Simulation summary

When AuRhTh$_{2}$ (space group P2$_{1}$/m, #11) is calculated with linear response in r2SCAN, the electron-phonon coupling λ in r2SCAN is 0.55.

When H$_{3}$LaRh (space group Pm$\bar{3}$m, #221) is calculated with linear response in r2SCAN, the electron-phonon coupling λ in r2SCAN is 0.63.

When BaTa2Nb2O6 (space group P4/mmm) is calculated with linear response in r2SCAN, the electron-phonon coupling λ in r2SCAN is 0.23.

When Ac$_{2}$RuZn (space group Amm2, #38) is calculated with linear response in r2SCAN, the electron-phonon coupling λ in r2SCAN is 0.95.

We ran linear response in r2SCAN on ScAu2 (space group I4/mmm) and found that its electron-phonon coupling λ in r2SCAN is 0.18.

We ran linear response in r2SCAN on CdCuSc (space group P$\bar{6}$2m, #189) and found that its electron-phonon coupling λ in r2SCAN is 0.47.

We ran linear response in r2SCAN on AuNi$_{3}$Pb$_{4}$Zr$_{4}$ (space group P$\bar{4}$3m, #215) and found that its electron-phonon coupling λ in r2SCAN is 0.15.

When Au$_{2}$Ba$_{4}$NiPt (space group Pmm2, #25) is calculated with linear response in r2SCAN, the electron-phonon coupling λ in r2SCAN is 0.36.